DFT results

| Compound | Space group | System | Method | Remark | Result | observed |
|---|---|---|---|---|---|---|
| 1T-NbS₂ | P3̄m1 | - | DFT (LDA) | - | computed band gap 0.00 eV | NbS2 (2H, P63/mmc): band gap = 0 eV (a metal, no gap) |
| W₃GeSi₅ | Cm | - | DFT (LDA) | - | density of states within about 0.4 eV of the Fermi level 0.160 states/eV per atom | - |
| BaSi | - | (100)-oriented film, thickness ≈ 8 Å, Y substituted for the outermost Ba | DFT (LDA) | - | density of states within about 0.2 eV of the Fermi level 1.125 states/eV per atom | - |
| orthorhombic MgSiN₂ | - | point defect Sb_{Si}, dopant: Sb, 12.5% | DFT (r2SCAN) | - | net spin moment of the cell 0.999 μB; largest spin moment on one atom 0.188 μB | - |
| CaZn₅ | P6/mmm | - | DFT (PBE) | - | density of states within about 0.4 eV of the Fermi level 0.358 states/eV per atom | - |
| CuAl2 | Cmmm | (010) surface, 11.6 Å film | PW91 | - | density of states within about 0.2 eV of the Fermi level 0.369 states/eV per atom | - |
| AgCuS | Cmcm | - | DFT (PBE) | doubtful: it includes the strain energy of another functional's geometry | formation energy -0.10 eV per atom | - |
| BaCu₂O₂ | I4₁/amd | - | SevenNet-0 (machine-learned potential) | - | formation energy -1.38 eV per atom | - |
| GeTiO₃ | - | point defect Sb_{Ge} in a sheet, dopant: Sb, 25% | DFT (PBEsol) | doubtful | work function 3.43 eV | - |
| ordered GaTe₀.₂₅Se₀.₅S₀.₂₅ | P2/m | - | PBE+D4 | - | computed band gap 0.72 eV | - |
| MoRe₃S₄Te₄ | R3m | - | DFT (r2SCAN) | doubtful | density of states within about 0.4 eV of the Fermi level 0.248 states/eV per atom | - |
| C15 ZrZn₂ | Fd3̄m | point defect V_{Zr}[0], 24-site supercell, μ_Zn at the Zn-rich limit | DFT (PBEsol) | - | formation energy 0.89 eV | - |
| BiSi₃ | Im3̄m | - | DFT (PBEsol) | - | density of states within about 0.4 eV of the Fermi level 0.480 states/eV per atom; energy of mixing from Si and Bi in the Pm-3m structure 296.2 meV/atom | - |
| Ti₂ZnSn | Pmmm | point defect V_{Zn}[0], 32-atom simulation cell | DFT (PBEsol) | - | mean outward shift of the defect site's first shell of neighbours -0.005 Å; largest shift of a host atom 0.062 Å | - |
| ordered Na₀.₅Li₀.₅H | P4/mmm | - | DFT (PBEsol) | - | electron effective mass 0.44 electron masses | - |
| PtNiGeSi | P4mm | (110)-oriented surface, 7.0-Å-thick slab | DFT (PBEsol) | - | density of states within about 0.2 eV of the Fermi level 0.326 states/eV per atom | - |
| TiAl₂ | I4₁/amd | (001)-oriented surface, 6.0-Å-thick slab | DFT (PBE) | - | density of states within about 0.2 eV of the Fermi level 0.425 states/eV per atom | - |
| TaNbVN₃ | P3m1 | point defect v_{Ta}[0], 24-atom simulation cell | DFT (PBE) | - | density of states within about 0.4 eV of the Fermi level 0.298 states/eV per atom; spin polarisation near the Fermi level 6.36 %; net spin moment of the cell 0.670 μB; largest spin moment on one atom 0.102 μB | - |
| scheelite LaNbO₄ | - | (001)-oriented surface, 8.6-Å-thick slab | DFT (PBEsol) | - | mean distance to the nearest neighbour 1.950 Å; distance between the film's outermost nuclei 7.467 Å; shortest distance between two atoms 1.823 Å | - |
| NiCuAl₂ | P4/mmm | (110)-oriented surface, 6.2-Å-thick slab | DFT (PBE) | - | work function 4.72 eV | - |
| Pb2SSe | R-3m | - | PET-OMat-S (machine-learned potential) | - | volume 28.5 Å³ per atom | - |
| InCu₃O₂ | R3̄m | - | DFT (PBEsol) | - | lowest optical phonon at the zone centre (negative if imaginary) 73.88 cm⁻¹ | - |
| PtCdSb₃ | I4mm | 2D sheet, 2 monolayers | PBE+D3(BJ) | - | cleavage energy 0.90 J/m² | - |
| ordered GaP₀.₂As₀.₈ | R3m | point defect Fe_{Ga} (site 3 of 5), 1/15 substitution | DFT (PBE) | doubtful: the moment doesn't fit the electron count, so bands are partly filled on this k-mesh | computed gap between filled and empty levels 0.000 eV | - |